Calculated properties

BeTiC (space group P63/mmc) | r²SCAN | electrical resistivity due to phonon scattering at 300 K in the direction of highest conductivity, calculated with r²SCAN 9.68 μΩ-cm | resistivity anisotropy ρ_max/ρ_min (r2SCAN) 1.22 | phonon contribution to the resistivity at 77 K (Ziman formula, r2SCAN meta-GGA) 0.39 μΩ-cm | temperature coefficient of the phonon-limited resistivity at 300 K in r2SCAN 0.49 % per K | electron mean free time in the Drude model at 300 K 34.9 fs | Drude plasma frequency calculated with r2SCAN 3.69 eV
PtLiSb (space group F-43m) | r²SCAN | electrical resistivity due to phonon scattering at 300 K in the direction of highest conductivity, calculated with r²SCAN 12.37 μΩ-cm
InLa3I3 (space group Pm-3m) | r²SCAN | electrical resistivity due to phonon scattering at 300 K in the direction of highest conductivity, calculated with r²SCAN 38.47 μΩ-cm | resistivity anisotropy ρ_max/ρ_min (r2SCAN) 1 | phonon contribution to the resistivity at 77 K (Ziman formula, r2SCAN meta-GGA) 7.87 μΩ-cm | temperature coefficient of the phonon-limited resistivity at 300 K in r2SCAN 0.345 % per K | Drude momentum relaxation time at T = 300 K calculated with r²SCAN 27.2 fs | Drude plasma frequency calculated with r2SCAN 2.16 eV
delta′-Ti2N | r²SCAN | electrical resistivity due to phonon scattering at 300 K in the direction of highest conductivity, calculated with r²SCAN 34.96 μΩ-cm | resistivity anisotropy ρ_max/ρ_min (r2SCAN) 1.32 | phonon contribution to the resistivity at 77 K (Ziman formula, r2SCAN meta-GGA) 3.94 μΩ-cm | temperature coefficient of the phonon-limited resistivity at 300 K 0.42 % per K | Drude momentum relaxation time at T = 300 K calculated with r²SCAN 13.4 fs | Drude plasma frequency calculated with r2SCAN 3.09 eV
Tl2Rh4MgSc (space group P4/mmm) | r²SCAN | electrical resistivity due to phonon scattering at 300 K in the direction of highest conductivity, calculated with r²SCAN 9.27 μΩ-cm | resistivity anisotropy ρ_max/ρ_min (r2SCAN) 1.04 | phonon contribution to the resistivity at 77 K (Ziman formula, r2SCAN meta-GGA) 1.64 μΩ-cm | temperature coefficient of the phonon-limited resistivity at 300 K in r2SCAN 0.36 % per K | electron mean free time in the Drude model at 300 K 41.2 fs | Drude plasma frequency calculated with r2SCAN 3.54 eV
Pd3BeH (space group P4/mmm) | r²SCAN | electrical resistivity due to phonon scattering at 300 K in the direction of highest conductivity, calculated with r²SCAN 13.45 μΩ-cm
CdAu2 (space group Immm) | r²SCAN | electrical resistivity due to phonon scattering at 300 K in the direction of highest conductivity, calculated with r²SCAN 6.51 μΩ-cm | resistivity anisotropy ρ_max/ρ_min (r2SCAN) 1.16 | phonon contribution to the resistivity at 77 K (Ziman formula, r2SCAN meta-GGA) 1.67 μΩ-cm | temperature coefficient of the phonon-limited resistivity at 300 K in r2SCAN 0.34 % per K | Drude momentum relaxation time at T = 300 K calculated with r²SCAN 8.5 fs | Drude plasma frequency calculated with r2SCAN 8.97 eV
Ta2HfC2 (space group R-3m) | r²SCAN | electrical resistivity due to phonon scattering at 300 K in the direction of highest conductivity, calculated with r²SCAN 12.32 μΩ-cm | resistivity anisotropy ρ_max/ρ_min (r2SCAN) 1.04 | phonon contribution to the resistivity at 77 K (Ziman formula, r2SCAN meta-GGA) 1.41 μΩ-cm | temperature coefficient of the phonon-limited resistivity at 300 K in r2SCAN 0.45 % per K | electron mean free time in the Drude model at 300 K 22.4 fs | Drude plasma frequency calculated with r2SCAN 4.18 eV
ZrThB4 (space group P6/mmm) | r²SCAN | electrical resistivity due to phonon scattering at 300 K in the direction of highest conductivity, calculated with r²SCAN 7.98 μΩ-cm | resistivity anisotropy ρ_max/ρ_min (r2SCAN) 1.09 | phonon contribution to the resistivity at 77 K (Ziman formula, r2SCAN meta-GGA) 0.69 μΩ-cm | temperature coefficient of the phonon-limited resistivity at 300 K in r2SCAN 0.482 % per K | Drude momentum relaxation time at T = 300 K calculated with r²SCAN 51.5 fs | Drude plasma frequency calculated with r2SCAN 3.40 eV
Zn2LaP2 (space group P-3m1) | r²SCAN | electrical resistivity due to phonon scattering at 300 K in the direction of highest conductivity, calculated with r²SCAN 35.20 μΩ-cm
MoTc2Ge (space group Fm-3m) | r²SCAN | electrical resistivity due to phonon scattering at 300 K in the direction of highest conductivity, calculated with r²SCAN 43.28 μΩ-cm | resistivity anisotropy ρ_max/ρ_min (r2SCAN) 1 | phonon contribution to the resistivity at 77 K (Ziman formula, r2SCAN meta-GGA) 7.30 μΩ-cm | temperature coefficient of the phonon-limited resistivity at 300 K in r2SCAN 0.36 % per K | Drude momentum relaxation time at T = 300 K calculated with r²SCAN 6.2 fs | Drude plasma frequency calculated with r2SCAN 4.28 eV
SnZnLa (space group P-6m2) | r²SCAN | electrical resistivity due to phonon scattering at 300 K in the direction of highest conductivity, calculated with r²SCAN 106.12 μΩ-cm | resistivity anisotropy ρ_max/ρ_min (r2SCAN) 1.23 | phonon contribution to the resistivity at 77 K (Ziman formula, r2SCAN meta-GGA) 23.73 μΩ-cm | temperature coefficient of the phonon-limited resistivity at 300 K in r2SCAN 0.344 % per K | Drude momentum relaxation time at T = 300 K calculated with r²SCAN 9.1 fs | Drude plasma frequency calculated with r2SCAN 2.18 eV
Al4NiSc (space group Cmcm) | r²SCAN | electrical resistivity due to phonon scattering at 300 K in the direction of highest conductivity, calculated with r²SCAN 11.15 μΩ-cm | resistivity anisotropy ρ_max/ρ_min (r2SCAN) 4.19 | phonon-limited electrical resistivity at 77 K from the Ziman formula 2.10 μΩ-cm | temperature coefficient of the phonon-limited resistivity at 300 K in r2SCAN 0.385 % per K | Drude momentum relaxation time at T = 300 K calculated with r²SCAN 15.2 fs | Drude plasma frequency calculated with r2SCAN 4.28 eV
Ti2B2C (space group R-3m) | r²SCAN | electrical resistivity due to phonon scattering at 300 K in the direction of highest conductivity, calculated with r²SCAN 6.39 μΩ-cm | resistivity anisotropy ρ_max/ρ_min (r2SCAN) 1.05 | phonon contribution to the resistivity at 77 K (Ziman formula, r2SCAN meta-GGA) 0.17 μΩ-cm | temperature coefficient of the phonon-limited resistivity at 300 K 0.56 % per K | Drude momentum relaxation time at T = 300 K calculated with r²SCAN 51.2 fs | Drude plasma frequency calculated with r2SCAN 3.80 eV
SnSc3N (space group Pm-3m) | r²SCAN | electrical resistivity due to phonon scattering at 300 K in the direction of highest conductivity, calculated with r²SCAN 33.23 μΩ-cm | resistivity anisotropy ρ_max/ρ_min (r2SCAN) 1 | phonon contribution to the resistivity at 77 K (Ziman formula, r2SCAN meta-GGA) 3.75 μΩ-cm | temperature coefficient of the phonon-limited resistivity at 300 K in r2SCAN 0.39 % per K | electron mean free time in the Drude model at 300 K 10.7 fs | Drude plasma frequency calculated with r2SCAN 3.71 eV
CaPtN (space group P42/mmc) | r²SCAN | electrical resistivity due to phonon scattering at 300 K in the direction of highest conductivity, calculated with r²SCAN 3.27 μΩ-cm | resistivity anisotropy ρ_max/ρ_min (r2SCAN) 40.08 | phonon contribution to the resistivity at 77 K (Ziman formula, r2SCAN meta-GGA) 0.63 μΩ-cm | temperature coefficient of the phonon-limited resistivity at 300 K in r2SCAN 0.42 % per K | electron mean free time in the Drude model at 300 K 41.1 fs | Drude plasma frequency calculated with r2SCAN 4.95 eV
BiTh (space group Fm-3m) | r²SCAN | electrical resistivity due to phonon scattering at 300 K in the direction of highest conductivity, calculated with r²SCAN 32.11 μΩ-cm | resistivity anisotropy ρ_max/ρ_min (r2SCAN) 1 | phonon contribution to the resistivity at 77 K (Ziman formula, r2SCAN meta-GGA) 7.37 μΩ-cm | temperature coefficient of the phonon-limited resistivity at 300 K in r2SCAN 0.34 % per K | Drude momentum relaxation time at T = 300 K calculated with r²SCAN 7.3 fs | Drude plasma frequency calculated with r2SCAN 4.55 eV
Ti2CaN3 (space group P-3m1) | r²SCAN | electrical resistivity due to phonon scattering at 300 K in the direction of highest conductivity, calculated with r²SCAN 57.58 μΩ-cm | resistivity anisotropy ρ_max/ρ_min (r2SCAN) 2.19 | phonon contribution to the resistivity at 77 K (Ziman formula, r2SCAN meta-GGA) 6.65 μΩ-cm | temperature coefficient of the phonon-limited resistivity at 300 K in r2SCAN 0.42 % per K | Drude momentum relaxation time at T = 300 K calculated with r²SCAN 4.6 fs | Drude plasma frequency calculated with r2SCAN 3.89 eV
ZrSi2 (space group Cmcm) | r²SCAN | electrical resistivity due to phonon scattering at 300 K in the direction of highest conductivity, calculated with r²SCAN 12.50 μΩ-cm | resistivity anisotropy ρ_max/ρ_min (r2SCAN) 2.79 | phonon contribution to the resistivity at 77 K (Ziman formula, r2SCAN meta-GGA) 1.39 μΩ-cm | temperature coefficient of the phonon-limited resistivity at 300 K in r2SCAN 0.411 % per K | Drude momentum relaxation time at T = 300 K calculated with r²SCAN 20.5 fs | Drude plasma frequency calculated with r2SCAN 3.74 eV
C15 MgZn2 (space group Fd-3m) | r²SCAN | electrical resistivity due to phonon scattering at 300 K in the direction of highest conductivity, calculated with r²SCAN 6.44 μΩ-cm | resistivity anisotropy ρ_max/ρ_min (r2SCAN) 1 | phonon-limited electrical resistivity at 77 K from the Ziman formula 1.03 μΩ-cm | temperature coefficient of the phonon-limited resistivity at 300 K in r2SCAN 0.36 % per K | Drude momentum relaxation time at T = 300 K calculated with r²SCAN 18.9 fs | Drude plasma frequency calculated with r2SCAN 6.34 eV
In3Na (space group Pm-3m) | r²SCAN | electrical resistivity due to phonon scattering at 300 K in the direction of highest conductivity, calculated with r²SCAN 11.78 μΩ-cm | resistivity anisotropy ρ_max/ρ_min (r2SCAN) 1 | phonon contribution to the resistivity at 77 K (Ziman formula, r2SCAN meta-GGA) 2.68 μΩ-cm | temperature coefficient of the phonon-limited resistivity at 300 K in r2SCAN 0.34 % per K | Drude momentum relaxation time at T = 300 K calculated with r²SCAN 5.6 fs | Drude plasma frequency calculated with r2SCAN 8.62 eV
B2 RhGa (space group Pm-3m) | r²SCAN | electrical resistivity due to phonon scattering at 300 K in the direction of highest conductivity, calculated with r²SCAN 12.80 μΩ-cm | resistivity anisotropy ρ_max/ρ_min (r2SCAN) 1 | phonon contribution to the resistivity at 77 K (Ziman formula, r2SCAN meta-GGA) 2.35 μΩ-cm | temperature coefficient of the phonon-limited resistivity at 300 K in r2SCAN 0.35 % per K | electron mean free time in the Drude model at 300 K 13.7 fs | Drude plasma frequency calculated with r2SCAN 5.28 eV
Be2PdNi (space group Fm-3m) | r²SCAN | electrical resistivity due to phonon scattering at 300 K in the direction of highest conductivity, calculated with r²SCAN 9.20 μΩ-cm | resistivity anisotropy ρ_max/ρ_min (r2SCAN) 1 | phonon contribution to the resistivity at 77 K (Ziman formula, r2SCAN meta-GGA) 1.03 μΩ-cm | temperature coefficient of the phonon-limited resistivity at 300 K 0.42 % per K | Drude momentum relaxation time at T = 300 K calculated with r²SCAN 11.8 fs | Drude plasma frequency calculated with r2SCAN 6.71 eV
PtCa2LiN2 (space group Pmmm) | r²SCAN | electrical resistivity due to phonon scattering at 300 K in the direction of highest conductivity, calculated with r²SCAN 1.35 μΩ-cm | resistivity anisotropy ρ_max/ρ_min (r2SCAN) 250.65 | phonon contribution to the resistivity at 77 K (Ziman formula, r2SCAN meta-GGA) 0.45 μΩ-cm | temperature coefficient of the phonon-limited resistivity at 300 K in r2SCAN 0.447 % per K | Drude momentum relaxation time at T = 300 K calculated with r²SCAN 73.5 fs | Drude plasma frequency calculated with r2SCAN 4.12 eV